Computed values

Cd2Zn2Te3Se (space group C2), electrons by HSE06 with spin–orbit coupling -> 300 K Seebeck coefficient when doped to 1e+18 carriers per cubic centimeter -219 μV K⁻¹, 300 K Seebeck coefficient when doped to 1e+19 carriers per cubic centimeter -74 μV K⁻¹
zinc-blende Ge0.5Si0.5 (space group F-43m), electrons by r2SCAN with spin–orbit coupling (remark: The undoped crystal's own electrons and holes change the coefficient by 10 μV/K or more up to 10¹⁹ per cm³ at 900 K, and the second set's often at heavier doping and lower temperature too. Those values hang on the gap, and on giving electrons and holes the same relaxation time. r2SCAN usually makes a gap too narrow. HSE06 gives these bands a gap of 1.04 eV) -> 300 K Seebeck coefficient when doped to 1e+18 carriers per cubic centimeter -514 μV K⁻¹, 300 K Seebeck coefficient when doped to 1e+19 carriers per cubic centimeter -318 μV K⁻¹, 300 K Seebeck coefficient when doped to 1e+20 carriers per cubic centimeter -138 μV K⁻¹, 300 K Seebeck coefficient when doped to 1e+21 carriers per cubic centimeter -38 μV K⁻¹